DFT results

crystal & space group & case & method & remark & result \\
\hline
amorphous Ga-Zn oxide (Ga:Zn = 5:1) & - & O atom (bonded to 3 Ga; 3.24 Å from the defect) at interstitial H (charge -1; as H on metal; nearest metals Ga at 1.5 Å, Ga at 2.7 Å, Ga at 2.8 Å, Ga at 3.2 Å and Zn at 3.4 Å) & HSE06 on r2SCAN geometries & such values missed their lab check; a learned potential made the glass; usually not the lowest form at this charge & electric quadrupole coupling constant C_Q of the O-17 nucleus 6.03 MHz \\
amorphous Al2O3 with 7.2 F per nm² & - & C atom (bonded to 2 H, C and Ga, and to Al of the surface) of intact adsorbed GaEt3, coverage 0.90 per nm² & r2SCAN ΔSCF on r2SCAN+rVV10 geometries & its lab check passed, but had no case like this; one small patch, and a learned potential made the glass; the surface is metastable, as it has a lower form; a bond of the surface opens & C 1s core ionization energy (relative to the vacuum level of the surface with no adsorbate, calibrated using one experimental peak) 290.62 eV \\
GaN & P63mc & Li on Ga's site at the threading mixed (a+c) dislocation, Burgers vector 1/3⟨11-23⟩, line along [0001], glide plane (1-100), lowest core structure found, one defect per 10.4 Å of line & HSE06 on r2SCAN geometries & the same calculation in r2SCAN missed its lab check in Si; may not be converged with the cell's size; the clean core glided as it trapped holes & dislocation binding energy for a Fermi level 1 eV above the valence band maximum, positive if attractive 3.96 eV; dislocation binding energy for a Fermi level 2.79 eV above the valence band maximum, positive if attractive 1.90 eV \\
amorphous InGaZnO4 & - & O atom (bonded to 3 In; 2.41 Å from the defect) at interstitial H (charge +1; as a hydroxyl; nearest metals In at 2.5 Å, Zn at 2.5 Å, Zn at 2.5 Å, Ga at 2.8 Å and Zn at 3.1 Å) & r²SCAN & such values missed their lab check; a learned potential made the glass & electric quadrupole coupling constant C_Q of the O-17 nucleus 4.84 MHz; quadrupolar asymmetry 0.65 \\
•O≡Hf3 center near the interface of a-HfO$_2$ with single-layer WS$_2$ & - & 1.8 Å into the amorphous HfO2 from interface 1, total charge 0, reaction: O-H → bare O + H on a nearby anion & HSE06+D3(BJ) & one path at one site in one model; not checked against measurements & energy barrier from the initial state to the transition state 0.68 eV; reverse barrier 1.11 eV; energy change of the reaction (products minus reactants) -0.43 eV \\
AlN(10$\bar{1}$0) fully covered with Al–NH$_2$ and N–H groups (one adsorbate per top-layer Al or N) & - & band of the symmetric N-H stretch of weakly hydrogen-bonded NH2 bonded to Al (2 modes per cell) at the reacting site after the step N-H* + N-Hf(NH2)3* → (N)2Hf(NH2)2* + NH3 (earlier: HfCl4 binds at N-H and loses Cl as HCl, then NH3 replaces the grafted group's Cl with NH2, releasing HCl (three times)), cell area 0.9 nm² & r2SCAN+rVV10 & the product may have lower forms & intensity-weighted centroid of the harmonic frequencies 3488 cm^-1; ω$_{harm}$ (D in place of H) 2521 cm^-1 \\
dissociation of adsorbed Ni(CO)$_4$ into adsorbed Ni(CO)$_3$ and CO on the Al/Ni-terminated NiAl(110) surface bearing 3.2 CH$_3$ per nm² & - & surface cell area 0.94 nm² & r2SCAN+rVV10//rev-vdW-DF2 & the same calculation in rev-vdW-DF2 missed its lab check on clean surfaces' barriers; the clean surface was searched harder than the layer; the clean surface's value is doubtful & change in transition-state energy from the clean surface, with both energies relative to the gas -0.03 eV \\
HCl-mediated Ge–O cleavage of Ge(OH)F$_2$-OSiH$_3$ in water (cluster model for the oxide of SiGe) & - & explicit solvation by 3 extra waters, 1 molar etchant in preassociated form, associative channel & r2SCAN-D4/SMD//B3LYP-D4 & this method missed its lab check & Gibbs free energy of the reactant complex relative to the separated reactants at 25 °C 18.4 kJ mol⁻¹; G$_{rel}$ of the 1st TS (forming Ge–Cl bond, 25 °C, zero at separated reactants) 21.9 kJ mol⁻¹; relative Gibbs energy of intermediate 1 (adduct, 25 °C, separated reactants = 0) -13.9 kJ mol⁻¹; ΔG‡ of TS2 (Ge–O bond making with H transfer, 25 °C) measured from the separated reactants 5.4 kJ mol⁻¹; relative Gibbs energy of the adduct INT2 (25 °C, separated reactants as zero) -20.9 kJ mol⁻¹; ΔG(TS3, 2 H transfers) vs. separated reactants at 25 °C -1.9 kJ mol⁻¹ \\
a-In-Zn-O (cation ratio In:Zn = 1:2) & - & O atom (neighbours Zn at 1.88 Å (which has 3 O), In at 2.16 Å (5 O), In at 2.23 Å (6 O), In at 2.51 Å (6 O); 2.62 Å from the defect) at an O vacancy (charge +2; the missing O was bonded to 2 In and 2 Zn; nearest metals In at 2.2 Å, Zn at 2.3 Å, Zn at 2.4 Å, In at 2.6 Å and Zn at 3.4 Å), broadening width 1 eV, energies corrected to reproduce the experimental peak in ZnO & LAK with a full core hole on r2SCAN geometries & not checked against measurements; a learned potential made the glass; includes a lasting rearrangement of the glass & O K-edge absorption cross section at the 1st of 4 peaks 0.86 Mb; O K-edge XANES peak height (absolute cross section, 2nd of 4 peaks) 0.66 Mb; σ$_{peak}$ (O K-edge XAS, peak 3 of 4) 0.64 Mb; O K-edge NEXAFS peak height (absolute cross section, 4th of 4 peaks) 0.43 Mb \\
hydroxyl-terminated wurtzite ZnO(0001) with bridging OH at a surface density of 5.6 nm⁻² & - & surface Zn atom (bonded to 3 O, and to N of the adsorbate; 1.4 Å below the adsorbate-free surface's top heavy atom; one of 2 alike) beside intact adsorbed N2H4, surface coverage 0.92 nm⁻² & r2SCAN ΔSCF on r2SCAN+rVV10 geometries & the slab has an unscreened polarization field; a bond of the surface opens & final-state contribution to the Zn 2p3/2 core-level shift relative to the substrate peak 0.08 eV \\
IrF$_6$/IrSi(011) (b < a < c setting, Si-terminated) with 7.6 Si/nm² preadsorbed & - & surface cell area 1.57 nm² & rev-vdW-DF2 & the surface itself rearranges; an adsorbed state may be short-lived; it may split as it lands & smallest bond length between Ir of the adsorbate and Si of the surface 2.56 Å; smallest bond length between F of the adsorbate and Si of the surface 1.69 Å; longest Ir-F bond length in the adsorbate 2.20 Å \\
amorphous SiO$_2$ bearing F, in a rearranged configuration & - & one impact of a neutral 15 eV Ar atom, incident along the normal, aimed at a point 0.1 Å from the highest atom, which is F, on a line that passes 0.10 Å from F 0.8 Å above the top and 1.02 Å from Si 0.4 Å below the top, slab at 0 K, depths below the host's highest atom, negative above it & r2SCAN molecular dynamics & one trajectory, not a mean; a learned potential made the glass & depth of the projectile at t = 1.3 fs -4.08 Å; depth of the projectile at t = 8.9 fs -3.43 Å; depth of the projectile at t = 16.7 fs -2.79 Å; depth of the projectile at t = 24 fs -2.29 Å; depth of the projectile at t = 28.1 fs -2.11 Å; depth of the projectile at t = 69.5 fs -1.56 Å \\
β-ZrF$_4$(100) plus one ZrF$_4$ formula unit & - & ligand transfer F* + AlCl(CH3)2 → Cl* + AlF(CH3)2, which hands Cl to the added Zr atom (originally bonded to 6 F), 1.54 nm² surface cell & r2SCAN+rVV10 & - & zero-point correction to the adsorption energy before reaction 0.06 eV; ΔZPE of reaction (separated reactants → separated products) 0.01 eV \\
amorphous-phase In$_2$O$_3$ & - & O atom (bonded to 3 In at 1.99 to 2.11 Å), no defects, quench #7 & HSE06 on r2SCAN geometries & such values missed their lab check; a learned potential made the glass & electric quadrupole coupling constant C_Q of the O-17 nucleus 5.94 MHz \\
Ru at the Σ3 (111)[1-10] symmetric tilt grain boundary (coherent twin) in fcc Ir & - & substituting for Ir, 5.21 solute atoms per nm² & r2SCAN + Landauer transport & this method missed its lab check on pure metals' clean boundaries; the solute hardly binds there; the solute's site lies off the boundary plane; may not be converged & added area-specific resistance vs. the undoped boundary 0.0365 fΩ m²; area-specific resistance 0.134 fΩ m²; mean probability of electron backscattering at the interface 20.3 %; area-normalised Landauer conductance, G/A 1.510 ×10¹⁵ S/m² \\
vitreous As$_2$Se$_3$ & - & reaction Se-Se + H2O → Se-OH + H-Se of one molecule with one Se-Se bond, at one 2.36 Å bond picked for a low transition state, with the attacked Se bonded to 1 Se and 1 As, and the leaving Se to 1 Se and 1 As at an angle of 99° to the bond, at the transition state & r2SCAN+rVV10 & a learned potential made the glass; a higher saddle may lie on the way & wavenumber of the imaginary mode with the remaining glass immobilised 297 cm^-1; attacked selenium to leaving selenium distance 3.86 Å; internuclear distance r between the attacked selenium and the oxygen of the attacking molecule 1.92 Å; separation between the incoming molecule's O and the transferred H 1.38 Å; distance between the leaving Se and the transferred H 1.62 Å \\